Computed values

We ran r2SCAN+rVV10 on Ag2PbCdCl6 in R-3 and found that its VB1–VB2 splitting is 0.00 eV.
When Li2GeS3 in Cmc21 is calculated with r²SCAN, the VB1–VB2 splitting is 0.00 eV.
When C9H15N3O in P-1 is calculated with r2SCAN+rVV10, the VB1–VB2 splitting is 0.03 eV.
When Sr3GeH2 in Cmcm is calculated with r2SCAN+rVV10, the VB1–VB2 splitting is 0.03 eV.
We ran r²SCAN on MgSnP2O7 in P-1 and found that its VB1–VB2 splitting is 0.78 eV.
When C6H12BO4N2Br in P1 is calculated with r2SCAN+rVV10, the VB1–VB2 splitting is 0.03 eV.
When C13H19ClO3 in P-1 is calculated with r2SCAN+rVV10, the VB1–VB2 splitting is 0.00 eV.
When Sc2O2S in P63/mmc is calculated with r²SCAN, the VB1–VB2 splitting is 0.00 eV.
When YWN3 in Pmc21 is calculated with r²SCAN, the VB1–VB2 splitting is 0.79 eV.
When SiBr2F10 in P21/c is calculated with r2SCAN+rVV10, the VB1–VB2 splitting is 0.00 eV.
We ran r²SCAN on BaCN2 in P3121 and found that its VB1–VB2 splitting is 0.07 eV.
When C8H16N2O6S in C2/c is calculated with r2SCAN+rVV10, the VB1–VB2 splitting is 0.00 eV.
We ran r²SCAN on Tl2PbZnF6 in R-3 and found that its VB1–VB2 splitting is 0.67 eV.
When KBaB5O9 in P21/c is calculated with r²SCAN, the VB1–VB2 splitting is 0.00 eV.
When Cs2RbBi in P63/mmc is calculated with r2SCAN+rVV10, the VB1–VB2 splitting is 0.06 eV.
We ran r²SCAN on La6MgSn2S14 in P3 and found that its VB1–VB2 splitting is 0.05 eV.
We ran r²SCAN on ZnInON in Pmc21 and found that its VB1–VB2 splitting is 0.03 eV.
We ran r²SCAN on BiGa2SbO8 in Cmmm and found that its VB1–VB2 splitting is 0.52 eV.
We ran r²SCAN on Rb2Hg2TeO6 in C2/m and found that its VB1–VB2 splitting is 0.41 eV.
When Fr2RbNbTe4 in I-42m is calculated with r2SCAN+rVV10, the VB1–VB2 splitting is 0.00 eV.
When cubic CaSiO3 perovskite is calculated with r²SCAN, the VB1–VB2 splitting is 0.00 eV.
We ran r²SCAN on Na2Ba3(CN2)4 in P21/c and found that its VB1–VB2 splitting is 0.00 eV.
When Rb2Se2S in Cmc21 is calculated with r2SCAN+rVV10, the VB1–VB2 splitting is 0.06 eV.
We ran r²SCAN on enargite (Cu3AsS4) and found that its VB1–VB2 splitting is 0.01 eV.